Calculated properties

| compound | space group | system | theory | remark | result |
|---|---|---|---|---|---|
| 4H-SiC | P6$_3$mc, #186 | defect pair of fluorine at the carbon position and nitrogen at the carbon position (F$_{\mathrm{C}}$–N$_{\mathrm{C}}$), 4H polytype, charge +1, spin 1/2, on the hexagonal site of C and the quasi-cubic site of C, about C1 symmetry, nucleus: C with 4 Si at 1.88 Å, 4.93 Å from the atom with the most spin | HSE06 hybrid DFT | this charge is never the stable one | isotropic ¹³C hyperfine coupling constant 32.0 MHz; ¹³C anisotropic hyperfine parameter b (A∥ = a + 2b) 2.85 MHz; net spin within the atom's Voronoi cell 0.033 electrons; net s-electron spin within the atom's projector augmented-wave sphere 0.005 electrons; PAW-sphere p spin population of the atom 0.015 electrons |
| C | Fd$\bar{3}$m, #227 | substitutional chlorine impurity (Cl$_{\mathrm{C}}$), charge 0, spin 3/2, about C2v symmetry, nucleus: C with 4 C at 1.52 to 1.55 Å, 2.29 Å from the atom with the most spin, mean of 4 alike | HSE06 hybrid DFT | the ground state is unsure | isotropic ¹³C hyperfine coupling constant 11.9 MHz; ¹³C anisotropic hyperfine parameter b (A∥ = a + 2b) 1.01 MHz; net spin within the atom's Voronoi cell 0.028 electrons; net s-electron spin within the atom's projector augmented-wave sphere 0.005 electrons; PAW-sphere p spin population of the atom 0.011 electrons |
| Si2N2O | Cmc21 | C on N's site next to a vacancy of N, charge +3, spin 1/2, about C1 symmetry, nucleus: C with 3 Si at 1.75 to 1.85 Å, part of the defect and with the most spin | DD-PBE0 on HSE06 geometries | - | isotropic ¹³C hyperfine coupling constant 77.4 MHz; ¹³C anisotropic hyperfine parameter b (A∥ = a + 2b) 69.2 MHz; net spin within the atom's Voronoi cell 0.816 electrons |
| diamond cubic Si | Fd-3m | Au on Si's site next to interstitial C, charge 0, spin 3/2, about Cs symmetry, nucleus: C with 3 Si at 1.81 to 1.83 Å, part of the defect and with the most spin | DD-PBE0 on HSE06 geometries | a state with opposed spins is lower; the ground state is unsure | isotropic ¹³C hyperfine coupling constant 14.4 MHz; ¹³C anisotropic hyperfine parameter b (A∥ = a + 2b) 14.7 MHz; net spin within the atom's Voronoi cell 0.527 electrons |
| α-quartz SiO$_2$ | P3$_2$21, #154 | defect pair of carbon at the oxygen position and a copper interstitial defect (C$_{\mathrm{O}}$–Cu$_{\mathrm{i}}$), charge +1, spin 1, about C1 symmetry, nucleus: C with 2 Si at 1.79 Å and 1 Cu at 1.90 Å, part of the defect and with the most spin | HSE06 hybrid DFT | the ground state is unsure | isotropic ¹³C hyperfine coupling constant 62.0 MHz; ¹³C anisotropic hyperfine parameter b (A∥ = a + 2b) -25.9 MHz; net spin within the atom's Voronoi cell 1.137 electrons; net s-electron spin within the atom's projector augmented-wave sphere 0.037 electrons; PAW-sphere p spin population of the atom 0.555 electrons |